Calculated properties

Q: What does HSE give for the (11-20) facet of Sr2PtNiO6 (R-3) (film 5.6 angstroms in thickness) (remark: doubtful: it includes the strain energy of another functional's geometry)?
A: The E_surf is 0.88 J/m2.

Q: What does GGA-PBEsol give for Al substituting for Ni in La2NiPtO6 (C2/m) (1 in 4) (remark: not the ground state)?
A: The net spin magnetisation per cell is 5 Bohr magnetons and the max. atomic spin moment m_s is 1.306 Bohr magnetons.